Simulation summary

PBEsol ΔSCF on r2SCAN+rVV10 geometries run on bare monoclinic HfO2(-111), Xe atom (bonded to Hf of the surface) of reacted XeF2 (split into Xe (on Hf) and 2 × F (on Hf)), coverage 0.76 per nm² (remark: not checked against measurements; other products may be lower) finished: Xe 3d5/2 binding energy shift relative to Xe bonded to 2 F in gas-phase XeF2 = -3.72 eV